Simulation summary

NiZnAl (space group No. 131), using the NiZnGa cell parameters
functional: DFT (PBEsol)
magnetization M: 0.0 μ_B/atom

CaB₂S₄ (space group No. 66)
functional: r2SCAN meta-GGA
remark: without LO-TO splitting
top zone-centre optical mode: 800 cm^-1

Be₂AuGaSe₄ (space group No. 121)
functional: HSE06 hybrid DFT
formation enthalpy: -0.6 eV atom⁻¹

HfPdAgIn (space group No. 216)
functional: HSE06 hybrid DFT
electronic DOS in a window of about ±0.2 eV centered on the Fermi energy: 0.298 states/eV per atom
mean Fermi speed: 6.631 10⁵ m/s
VRH shear modulus G: 34.99 GPa
aggregate Young's modulus Y (VRH): 96.63 GPa
single-crystal elastic constant C11: 148.3 GPa
single-crystal elastic constant C12: 128.8 GPa

Zn2SnSiO6 (space group R3)
functional: r2SCAN meta-GGA
formation enthalpy: -2.0 eV atom⁻¹

Ca₂Al₂Se₅ (space group No. 164)
functional: GLLB-SC
computed lowest direct bandgap: 2.413 eV

Au₂In₂Se₃S (space group No. 6)
functional: r2SCAN+D3(BJ)
formation enthalpy: -0.5 eV atom⁻¹

NaBeSb (space group No. 129)
functional: DFT (PBEsol)
hole effective mass (harmonic mean over directions): 0.225 mₑ
single-crystal elastic constant C11: 93.54 GPa
single-crystal elastic constant C12: 17.89 GPa
single-crystal elastic constant C13: 20.43 GPa
single-crystal elastic constant C33: 58.20 GPa

Ca₄Pt (space group No. 221)
functional: DFT (PBEsol)
volume per atom: 35 Å³/atom

bct elemental silicon (space group No. 139), uniaxial strain ε = +1.5% along [001]
functional: SCAN0
remark: doubtful
computed lowest direct bandgap: 1.482 eV
experimental value: unstrained Si (diamond, Fd-3m): smallest direct gap = 3.35 eV (0 K, at zone centre)

In₂Al₅Sb₄As₃ (space group No. 160), pressurized to 3 GPa
functional: AM05
volume per atom: 27 Å³/atom

Ta₂SnVS₈ (space group No. 25)
functional: rVV10
remark: without LO-TO splitting
top zone-centre optical mode: 372 cm^-1

CSe2 (space group C2221)
functional: DD-r2SCANH
computed lowest direct bandgap: 1.561 eV

MgPt₂In (space group No. 123)
functional: HSE06 hybrid DFT
computed VBM–CBM gap: 0.0 eV

HfMo₂N₂ (space group No. 71), using the HfTi₂N₂ cell parameters
functional: r2SCAN meta-GGA
⟨dNN⟩: 2.098 angstrom
Mo-site bond length averaged over the 4 nearest neighbours: 2.113 angstrom

Cd₄SnTe₅ (space group No. 139)
functional: r2SCAN+SOC
volume per atom: 29 Å³/atom